Simulation summary

LAK on r2SCAN geometries run on InGaZnO4 in the amorphous state, H atom (neighbours Ga at 1.67 Å (which has 4 O), In at 2.23 Å (5 O); nearest O at 2.58 and 2.61 Å) at an O vacancy holding one H (charge +1; as H on metal; the missing O was bonded to 1 In, 1 Ga and 1 Zn; nearest metals Ga at 2.0 Å, In at 2.3 Å, Zn at 2.5 Å, Ga at 2.8 Å and Ga at 3.2 Å) (remark: such values missed their lab check, which had only other elements; a learned potential made the glass) finished: ²H quadrupole coupling constant C_Q = 0.058 MHz, electric-field-gradient (EFG) asymmetry η = 0.13